Calculated properties

[DFT (r2SCAN)] Hf3ZrAl12 [Amm2]: energy of mixing ΔE_mix (reference states: ZrAl3 and HfAl3, both in space group I4/mmm) = 0.199 meV atom⁻¹